Computed values

We ran LAK on Sb2AlFeO6 (space group Pmm2, orthorhombic) (remark: not the ground state; doubtful: it includes the strain energy of another functional's geometry) and found that its ΔH_f is -1.88 eV per atom. When HfMoC2 (space group P4/mmm, tetragonal) is calculated with PET-MAD-S 1.6 (machine-learned potential), the ΔH_f is -0.49 eV per atom. When FeTe2 (Pnnm) is measured, the formation enthalpy is -17.3 kcal/mol (ε, 298 K). When marcasite FeTe2 (space group Pnnm) is calculated with MS2 (remark: doubtful: it includes the strain energy of another functional's geometry), the ΔH_f is -0.35 eV per atom. When ordered Mg0.375Cd0.625Te (space group Amm2, orthorhombic) (Amm2 ordering, 38% unlike pairs) is calculated with PET-MAD-S 1.6+D3(BJ) (machine-learned potential), the ΔH_f is -0.74 eV per atom.